α-cristobalite SiO2(101) with 4.9 single silanols per nm², band of the scissor of NH2 bonded to N (one mode per cell) at the reacting site after the step O-MoCl4* + N2H4 → O-MoCl3(NHNH2)* + HCl (earlier: MoCl5 binds at O-H and loses Cl as HCl), 1.6 nm² cell by rev-vdW-DF2 (remark: such values missed their lab check in r2SCAN+rVV10; the product may have lower forms) → band position (harmonic approximation) 1603 1/cm